Compound & Symmetry & Case & Functional & Remark & Result \\
\hline
monoclinic HfO$_{2}$ & - & substitutional Si on the Hf site complexed with substitutional Mg on the Hf site, charge state -2 & r2SCAN meta-GGA & - & Bader atomic charge at a single O site (distance to defect centre: 1.0 Å) -1.51 e; Bader atomic charge at a single O site (distance to defect centre: 1.7 Å) -1.51 e; net Bader charge of one oxygen atom located 2.5 Å from the center of the defect, for the lower-valued of 2 kinds of site there -1.50 e; Bader charge of one O atom 2.5 Å from the defect center (higher value of the 2 types at that distance) -1.39 e; Bader atomic charge at a single O site (distance to defect centre: 2.7 Å) -1.32 e; Bader atomic charge at a single O site (distance to defect centre: 2.8 Å) -1.40 e \\
clean W(110) surface & - & O atom (bonded to H and C, and to W of the surface) of intact adsorbed BuOH, coverage 0.88 × 10¹⁴ cm⁻² & r2SCAN on r2SCAN+rVV10 geometries & - & net Bader charge of the oxygen atom in the ground state -1.25 e; Bader charge on core-ionised O, counting the hole's positive charge -1.12 e; adsorbate Bader electron gain in the core-hole state (overstates charge transfer) 0.45 \\
clean α-Al$_{2}$O$_{3}$(0001) surface & - & O atom (bonded to C; one of 3 alike) of intact adsorbed W(CO)6, coverage 0.73 × 10¹⁴ cm⁻² & r2SCAN on r2SCAN+rVV10 geometries & - & net Bader charge of the oxygen atom in the ground state -1.11 e \\
quartz (SiO$_{2}$) & P3$_{2}$21 & substitutional C on the O site complexed with substitutional Al on the Si site, charge +1, atom: O with 1 C at 1.29 Å and 1 Si at 1.74 Å, 1.3 Å from the defect & r2SCAN meta-GGA & - & net Bader charge on O in the ground state -1.30 e; change in O Bader charge relative to the perfect crystal 0.32 e \\
monoclinic HfZrO$_{4}$ & Pc & substitutional F on the O site complexed with substitutional C on the O site, polar orthorhombic phase, alternating Hf and Zr (001) layers, charge state -1, one O site coordinated by 2 Hf (2.12–2.24 Å) and 2 Zr (2.15–2.26 Å), the other by 2 Zr (2.03–2.16 Å) and 1 Hf (2.13 Å) & r2SCAN meta-GGA & - & Bader atomic charge at a single O site (distance to defect centre: 3.1 Å) -1.33 e; Bader atomic charge at a single O site (distance to defect centre: 3.2 Å) -1.33 e; Bader atomic charge at a single Hf site (distance to defect centre: 3.2 Å) 2.52 e; q$_{Bader}$(O) averaged over 2 atoms 3.3 Å from the defect center -1.33 e; Bader atomic charge at a single Zr site (distance to defect centre: 3.3 Å) 2.68 e; Bader atomic charge at a single O site (distance to defect centre: 3.5 Å) -1.32 e \\
monoclinic ZrO$_{2}$ & P2$_{1}$/c & substitutional Mo on the Zr site, charge state +2 & r2SCAN meta-GGA & - & Bader atomic charge at a single O site (distance to defect centre: 1.8 Å) -1.09 e; Bader atomic charge at a single O site (distance to defect centre: 1.9 Å) -1.11 e; q$_{Bader}$(O) averaged over 3 atoms 2.0 Å from the defect center -1.21 e; Bader atomic charge at a single O site (distance to defect centre: 2.2 Å) -1.28 e; Bader atomic charge at a single O site (distance to defect centre: 2.3 Å) -1.31 e; Bader atomic charge at a single Zr site (distance to defect centre: 3.4 Å) 2.67 e \\
Si$_{0.5}$Ge$_{0.5}$(100) surface with OH bound to the Si atom and H to the Ge atom of each dimer, on alternating sides of the row & - & O atom (in CO2; bonded to C; accepting an H bond from O) of reacted CO2 (inserted into a surface Ge-Si bond), coverage 0.82 × 10¹⁴ cm⁻² & r2SCAN on r2SCAN+rVV10 geometries & one random arrangement of the alloy; other products may be lower; less sure, as electrons probably drifted into a level that the hole pulls down & Bader charge on core-ionised O, counting the hole's positive charge -0.71 e; adsorbate Bader electron gain in the core-hole state (overstates charge transfer) 0.52 \\
TiO$_{2}$(001) (anatase, hydroxylated, terminal OH at 4.7 nm⁻²) & - & surface O atom (bonded to H and 2 Ti; 1.1 Å below the adsorbate-free surface's top heavy atom) beside reacted MoF6 (split into F5MoO (with O from the slab, on Ti) and F (on Ti)), coverage 0.78 × 10¹⁴ cm⁻² & r2SCAN on r2SCAN+rVV10 geometries & the real surface's full reconstruction is left out; other products may be lower & net Bader charge of the oxygen atom in the ground state -1.26 e; Bader charge on core-ionised O, counting the hole's positive charge -0.81 e \\